r²SCAN+rVV10 predicts that the (10-1) face of sodium holmium chloride (Na3HoCl6) (P21/c) (outermost layer Cl, subsurface Cl, from the bulk band edges) (remark: 4f levels left out) has an E_vac − E_VBM of 8.25 eV.
r²SCAN+rVV10 with HSE06 band edges predicts that F on Se's site in Ag2In2SeS3 (C2) (in the growth that favours it most) has a defect formation energy at the valence band maximum (q = +1) of 0.41 eV, a defect formation energy at the valence band maximum (q = 0) of 1.73 eV and a defect formation energy at the valence band maximum (q = -1) of 3.06 eV.